DFT results

tetragonal B$_5$N$_4$As (I-4m2) / DFT-HSE06 / calculated smallest valence-to-conduction band gap at the same k-point: 1.408 eV
beta-bismuth tetratitanate, [010] axis strained uniaxially by -1% / HSE12 / calculated smallest valence-to-conduction band gap at the same k-point: 4.495 eV